Simulation summary

r2SCAN predicts that BiAc$_3$O$_6$ (space group P3m1) has an energy of formation of -3.00 eV/atom.